DFT results

We ran DFT-r2SCAN on SrAlInSnO6 (R3) (-1% biaxial strain in the (11-20) plane) and found that its lowest optical phonon frequency at Γ (imaginary shown as negative) is 107.5 cm^-1, its mean clamped-ion dielectric constant is 3.214 and its long-wavelength refractive index n_∞ averaged over polarisation directions is 1.793.
We ran DFT-r2SCAN on orthorhombic TaTi₃Mo₄ (Pmm2, no. 25) and found that its D_calc is 8.945 g/cm^3, its nearest-neighbor distance averaged over all atoms is 2.595 Å, its lattice constant a is 4.891 Å, its cell parameter along the b axis is 5.151 Å, its lattice constant c is 5.219 Å and its mean distance between the titanium site and the 14 closest atoms is 2.952 Å.
We ran DFT-r2SCAN on Ga5Al3Sb8 (Amm2) and found that its directionally averaged hole effective mass (harmonic mean) is 0.117 m_e.
When monoclinic RbSnInBr₄Cl₂ (C2, no. 5) ((001) biaxial strain, ε_∥ = -2.4%, ε_⊥ = 0) is calculated with DFT-HSE06, the theoretical smallest direct gap is 3.307 eV.
When LuScO4 (Cm) is calculated with TM, the directionally averaged hole effective mass (harmonic mean) is 2.062 m_e.
We ran rVV10 on triclinic Hg₂AsI₂ (P1̄, no. 2) (using the Hg₂SbI₂ cell parameters) (remark: without LO-TO splitting) and found that its ω_max(Γ) is 221 cm^-1.
When monoclinic Al₂In₂NP₃ (Cm, no. 8) is calculated with DFT-HSE06 (remark: doubtful: it includes the strain energy of another functional's geometry), the mixing energy relative to In₄NP₃ and Al₄NP₃ in the Cm structure is 54.41 meV per atom.
We ran SevenNet-l3i5 (machine-learned potential) on rhombohedral MgGe₂Zn₂O₅ (R3m, no. 160) and found that its heat of formation is -1.3 eV atom⁻¹.
We ran r2SCAN+D3(BJ) on rhombohedral Li₂TiI₆ (R3̄, no. 148) (remark: without LO-TO splitting) and found that its ω_max(Γ) is 275 cm^-1.
We ran DFT-HSE06 on orthorhombic TiTaMo₆ (Amm2, no. 38) and found that its average DOS within approximately ±0.2 eV of the Fermi level is 0.494 states/eV per atom, its Hill-averaged shear modulus G_H is 97.45 GPa, its Young's modulus (Voigt–Reuss–Hill average) is 259.4 GPa, its Poisson's ratio (Voigt–Reuss–Hill average) is 0.331, its longitudinal wave velocity of the polycrystalline aggregate is 6.012 km s⁻¹ and its speed of sound (shear waves, polycrystal) is 3.023 km s⁻¹.
We ran DFT (LDA) on tetragonal Sr₄AsBiO (I4mm, no. 107) (remark: doubtful) and found that its long-wavelength refractive index n_∞ averaged over polarisation directions is 3.134.
We ran DFT-r2SCAN on monoclinic ordered Ta₀.₅Nb₀.₅Mo (C2/m, no. 12) and found that its average DOS within approximately ±0.2 eV of the Fermi level is 0.689 states/eV per atom, its average band velocity magnitude at E_F is 6.624 10⁵ m/s, its Drude plasma energy ħω_p averaged over directions is 7.831 eV and its ρ × λ (directional average) is 6.831 10⁻¹⁶ Ω m².
When trigonal Ti₅NbAl₂C₄ (P3m1, no. 156) is calculated with DFT-r2SCAN, the lattice constant a is 3.081 Å, the lattice constant c is 18.66 Å, the D_calc is 4.700 g/cm^3 and the nearest-neighbor distance averaged over all atoms is 2.241 Å.
When monoclinic Mg₂ZnCdTe₄ (Pm, no. 6) ((001) biaxial strain, ε_∥ = +2.4%, ε_⊥ = 0) is calculated with SCAN, the theoretical smallest direct gap is 1.663 eV.
When orthorhombic CsAuCdSe₂ (Cmme, no. 67) ((001)-plane biaxial strain: -1.5%) is calculated with DFT-PBEsol, the lowest optical phonon frequency at Γ (imaginary shown as negative) is 34.06 cm^-1, the mean clamped-ion dielectric constant is 6.136 and the long-wavelength refractive index n_∞ averaged over polarisation directions is 2.477.
When tetragonal MgLa₂Y (P4mm, no. 99) is calculated with MACE-MPA-0 (machine-learned potential), the lowest optical phonon frequency at Γ (imaginary shown as negative) is 61.29 cm^-1.
When monoclinic Cs₃RbLi₂P₂ (Pm, no. 6) is calculated with DFT-r2SCAN, the atomic volume is 35 A^3/atom.
When rhombohedral Pt₃Au₂ (R3̄m, no. 166) is calculated with DFT-HSE06, the theoretical energy band gap is 0.0 eV.
When tetragonal ZrPtO₄ (I4₁md, no. 109) is calculated with DFT-PBEsol, the lowest optical phonon frequency at Γ (imaginary shown as negative) is 91.10 cm^-1.
When stannite Cu₂CdSiTe₄ ((001)-plane biaxial strain: +1.5%) is calculated with DFT-PBEsol, the lowest optical phonon frequency at Γ (imaginary shown as negative) is 41.69 cm^-1.
We ran BEEF-vdW on rhombohedral AgGeP (R3m, no. 160) and found that its second-order elastic constant C13 is 18.46 GPa, its second-order elastic constant C33 is 199.4 GPa, its second-order elastic constant C44 is 7.97 GPa and its Poisson's ratio (Voigt–Reuss–Hill average) is 0.301.
We ran DFT-r2SCAN on rhombohedral SrCoF₆ (R3̄m, no. 166) (uniaxial strain ε = +1.5% along [11̄00]) (remark: without LO-TO splitting) and found that its ω_max(Γ) is 583 cm^-1.
We ran DFT-PBEsol on monoclinic Zn₃SbI₃ (Pm, no. 6) and found that its directionally averaged hole effective mass (harmonic mean) is 0.226 m_e, its Hill-averaged shear modulus G_H is 10.99 GPa, its Young's modulus (Voigt–Reuss–Hill average) is 27.86 GPa, its Poisson's ratio (Voigt–Reuss–Hill average) is 0.267 and its longitudinal wave velocity of the polycrystalline aggregate is 2.630 km s⁻¹.
We ran SevenNet-l3i5 (machine-learned potential) on cubic LiTiPdIn (F4̄3m, no. 216) and found that its B_0 is 102 GPa.
We ran PET-OMat-S (machine-learned potential) on tetragonal Mo₂VRh (P4/mmm, no. 123) and found that its atomic volume is 15 A^3/atom.
When tetragonal Nb₂Ni (I4/mcm, no. 140) ((100) biaxial strain, ε_∥ = +2.4%, ε_⊥ = 0) is calculated with DFT-HSE06 (remark: without LO-TO splitting), the ω_max(Γ) is 301 cm^-1.
When tetragonal Rb₂CdZrO₄ (I4̄, no. 82) (using the K₂CdZrO₄ cell parameters) is calculated with DFT-PBEsol (remark: without LO-TO splitting), the ω_max(Γ) is 744 cm^-1.
We ran r2SCAN+D3(BJ) on monoclinic hafnium triselenide (P2₁/m, no. 11) (+1.5% shear deformation between [100] and [010]) and found that its theoretical smallest direct gap is 0.830 eV.
When monoclinic Cu₄Hg₂SiGeS₈ (Pm, no. 6) is calculated with DFT-PBEsol, the B_0 is 81 GPa.
When tetragonal Ta₂MoIr (P4/mmm, no. 123) (using the Ta₂MoCo cell parameters) is calculated with DFT-r2SCAN, the nearest-neighbor distance averaged over all atoms is 2.708 Å and the mean distance between the iridium site and the 8 closest atoms is 2.727 Å.
We ran optB88-vdW+U+SOC on antiperovskite Gd₃AlC ((001)-plane biaxial strain: -2.4%) and found that its average DOS within approximately ±0.2 eV of the Fermi level is 0.509 states/eV per atom, its largest single-site spin moment (m_max) is 6.864 μB and its magnitude of the largest atomic orbital magnetic moment is 0.006 μB.
We ran DFT-r2SCAN on monoclinic TiTa₂VC₂ (Pm, no. 6) and found that its atomic volume is 13 A^3/atom.